Computed values

Ga7P6As (Imm2), -2% uniaxial strain along [100] by GFN1-xTB (tight binding) → strain energy Es 2.969 meV/atom, uniaxial stress (tension positive) -2.136 GPa
In6As5N (P31m), +2.4% biaxial strain in the (0001) plane by PET-OMat-S+D3(BJ) (machine-learned potential) → strain energy Es 10.74 meV/atom, mean in-plane stress σ∥ (positive = tensile) 2.674 GPa
GaSb, -1% biaxial strain in the (001) plane by DFT (PBEsol) → strain energy Es 1.745 meV/atom, mean in-plane stress σ∥ (positive = tensile) -0.891 GPa
NaMo6Se8 (R-3), +2.4% biaxial strain in the (0001) plane, other dimensions held by PET-MAD-S 1.6 (machine-learned potential) → strain energy Es 4.969 meV/atom, mean in-plane stress σ∥ (positive = tensile) 1.479 GPa
Sc5In2N7 (C2/m), -2.25% biaxial strain in the (001) plane, other dimensions held by DFT (PBEsol) → strain energy Es 20.10 meV/atom, mean in-plane stress σ∥ (positive = tensile) -12.64 GPa
LiCaSb (P4/nmm), +3% biaxial strain in the (001) plane by PET-OMat-S+D3(BJ) (machine-learned potential) → strain energy Es 9.530 meV/atom, mean in-plane stress σ∥ (positive = tensile) 2.014 GPa
MgZn3O4 (Amm2), -0.8% uniaxial strain along [010] by rigid-ion Morse (force field) → strain energy Es 0.225 meV/atom, uniaxial stress (tension positive) -0.785 GPa
rhombohedral BaTiO3 (R3m), +3% biaxial strain in the (0001) plane, other dimensions held by DFT (PBE) → strain energy Es 18.22 meV/atom, mean in-plane stress σ∥ (positive = tensile) 6.859 GPa
ZrTi3N4 (Pm-3m), +2% uniaxial strain along [001] by GFN1-xTB (tight binding) → strain energy Es 4.022 meV/atom, uniaxial stress (tension positive) 6.126 GPa
GeSiO4 (I-4), -1% uniaxial strain along [100] by rigid-ion Morse (force field) (remark: doubtful) → strain energy Es 0.669 meV/atom, uniaxial stress (tension positive) -1.127 GPa
ZrPtSi (Pnma), +3% biaxial strain in the (001) plane by MACE-MPA-0 (machine-learned potential) → strain energy Es 26.73 meV/atom, mean in-plane stress σ∥ (positive = tensile) 7.847 GPa
K2Se3 (Cmc21), -1% biaxial strain in the (010) plane by CHGNet 0.3.0 (machine-learned potential) (remark: doubtful: it relaxed to a cell whose proportions differ from the given one's by over 8%) → strain energy Es 0.148 meV/atom, mean in-plane stress σ∥ (positive = tensile) -0.053 GPa
marcasite-type RuSb2, -1% biaxial strain in the (001) plane by TPSS → strain energy Es 4.602 meV/atom, mean in-plane stress σ∥ (positive = tensile) -3.410 GPa
TaN (I4_1md), +1% biaxial strain in the (001) plane by SevenNet-0+D3(BJ) (machine-learned potential) → strain energy Es 4.520 meV/atom, mean in-plane stress σ∥ (positive = tensile) 6.635 GPa
Sc2Cd3SnO8 (Cm), +3% uniaxial strain along [001], other dimensions held by SevenNet-0+D3(BJ) (machine-learned potential) → strain energy Es 6.733 meV/atom, uniaxial stress (tension positive) 5.032 GPa
EuScMn4P4 (P2/m), +2.4% uniaxial strain along [010] by SevenNet-0 (machine-learned potential) → strain energy Es 3.049 meV/atom, uniaxial stress (tension positive) 2.686 GPa
MoS2, two-dimensional (2D) nanosheet, -0.8% biaxial strain in its plane by GFN1-xTB (tight binding) → strain energy Es 1.357 meV/atom, average in-plane stress (tensile positive) -0.891 N/m
SiGe3O8 (Immm), +1.5% biaxial strain in the (001) plane by DFT (PBEsol) → strain energy Es 8.081 meV/atom, mean in-plane stress σ∥ (positive = tensile) 9.791 GPa
Mg2ZnO3 (I4/mmm), +1.6% uniaxial strain along [100], other dimensions held by DFT (LDA) → strain energy Es 2.427 meV/atom, uniaxial stress (tension positive) 5.208 GPa
GeSi2N4 (Cc), +1% uniaxial strain along [010] by DFT (PBE) → strain energy Es 1.065 meV/atom, uniaxial stress (tension positive) 3.449 GPa
t-HfO2, +2% biaxial strain in the (001) plane by DFT (PBEsol) → strain energy Es 16.03 meV/atom, mean in-plane stress σ∥ (positive = tensile) 11.41 GPa
MgBeO2 (P3m1), +1.5% uniaxial strain along [1-100] by DFT (PBEsol) → strain energy Es 0.765 meV/atom, uniaxial stress (tension positive) 1.769 GPa
InBNSb (P3m1), -0.75% biaxial strain in the (11-20) plane by DFT (r2SCAN) (remark: doubtful: it includes the strain energy of another functional's geometry) → strain energy Es 2.391 meV/atom
Cr2GaC MAX phase, -1.5% uniaxial strain along [1-100] by MACE-MPA-0 (machine-learned potential) → strain energy Es 2.098 meV/atom, uniaxial stress (tension positive) -4.021 GPa